Simulation summary

Compound	Symmetry	Case	Functional	Calculated E_g [eV]	experimental value
Ti5Te	Cmmm	(100) surface, 4.0 Å film	hybrid DFT (HSE06)	0.00	-
orthorhombic LuO4S3Y3	No. 38	-	hybrid DFT (HSE06)	3.15	-
tetragonal CMo2	No. 140	-	hybrid DFT (HSE06)	0.00	MoC0.5 (alloy, β, hexagonal, P63/mmc): band gap 0 eV (a metal, no gap)
Fe2Co2Al7	C2/m	(010) surface, 7.4 Å film	HSE03	0.00	-